DFT results

1. methyl-terminated amorphous SiO₂ with residual OH (2.8 Si-CH₃ and 1.4 OH per nm²), a model of SiOCH, H2 adsorbed on a full inhibitor layer of bis(dimethylamino)dimethylsilane (bound by SiMe2(NMe2)2 + H* → SiC4H12N* + C2H7N; 0.7 per nm²), 1.45 nm² cell: transition-state theory on optB88-vdW//r²SCAN+rVV10 (remark: r2SCAN+rVV10 missed its lab check on layers' densities and losses; one patch of a glass that a learned potential made; the slab may have a lower form) lg(k_des/s⁻¹), molecular desorption, T = 150 °C 12.5, lg(k_des/s⁻¹), molecular desorption, T = 250 °C 12.5, lg(k_des/s⁻¹), molecular desorption, T = 350 °C 12.5, lg(k_des/s⁻¹), molecular desorption, T = 450 °C 12.5